Computed values

GGA-PBE run on MoSeTe, sheet, +1.5% biaxial strain in its plane (remark: without LO-TO splitting) finished: top optical phonon = 311 cm-1